Task: estimate the r²SCAN+rVV10 result for HCl/anatase-TiO2(001) (coverage 0.8 nm⁻², clean starting surface) (1.28 nm^2 surface supercell) (remark: a rebuilt layer, which a real surface needn't reach; from a provisional projection; the starting surface has a lower form).
Answer: mean Cl-Ti ICOHP (added Cl bonded to 1 Ti) -4.03 eV and mean Cl-Ti bond order ICOBI (added Cl bonded to 1 Ti) 0.78